Calculations on Ti4N3 in Cmmm, No. 65 with GGA-PBEsol yield an electronic DOS in a window of about ±0.2 eV centered on the Fermi energy of 0.512 states/eV per atom.
Calculations on Mg3S2Se in P63mc, No. 186 (at p = 2 GPa) with GGA-PBEsol yield a volume of 22.9 Å³/atom.
Calculations on La3S4 in R-3m with r²SCAN+rVV10 yield an electronic DOS in a window of about ±0.2 eV centered on the Fermi energy of 0.313 states/eV per atom, a Voigt–Reuss–Hill shear modulus of 13.48 GPa, a Young's modulus (Voigt–Reuss–Hill average) of 35.91 GPa, a stiffness matrix element C11 of 91.34 GPa, a stiffness matrix element C12 of 31.42 GPa and a stiffness matrix element C13 of 19.22 GPa.
Calculations on TaPd3 in Pmmn, No. 59 with HSE yield a Debye temperature Θ_D from the average sound velocity of 320.5 K.
With GW (G₀W₀@r²SCAN), we obtain for tin(IV) fluoride (SnF4) in C2/c, No. 15 a theoretical E_gap of 6.67 eV.
With GGA-PBEsol, we obtain for ordered Mg0.5Cd0.5Se in Amm2, No. 38 (at the lattice parameters of MgCdTe2) a transverse acoustic velocity v_T in polycrystalline form of 1.690 km s⁻¹ and a Debye temperature Θ_D from the average sound velocity of 171.6 K.
With GGA-PBEsol, we obtain for MgLa4Ag2Zn in R-3m, No. 166 (uniaxial [0001] strain of +1%, laterally clamped) an electronic DOS in a window of about ±0.2 eV centered on the Fermi energy of 1.135 states/eV per atom, a ΔE vs. the undeformed cell of 0.696 meV atom⁻¹ and an axial stress under uniaxial loading (tensile positive) of 0.836 GPa.
With r²SCAN+rVV10, we obtain for ZrNb2WC4 in R3m a ΔH_f of -0.60 eV/atom.
With HSE, we obtain for TiVRh in P2/c (+3% biaxial strain in the (001) plane, other dimensions held) an electronic DOS in a window of about ±0.4 eV centered on the Fermi energy of 0.635 states/eV per atom, a ΔE vs. the undeformed cell of 32.38 meV atom⁻¹ and a half-trace of the in-plane stress tensor (compression negative) of 11.29 GPa.
Calculations on ZrTa2Ti3Sn3 in Amm2, No. 38 (at the lattice parameters of Hf2ZrTi3Sn3) with optB88-vdW yield an electronic DOS in a window of about ±0.2 eV centered on the Fermi energy of 0.852 states/eV per atom.
With GGA-PBEsol, we obtain for Co8Ge in I4/mmm a magnetic moment per atom of 1.25 μB per atom.
With GW (G₀W₀@PBE), we obtain for RbTe in Pbam, No. 55 (+2.4% uniaxial strain parallel to [100]) a theoretical E_g (direct) of 2.240 eV.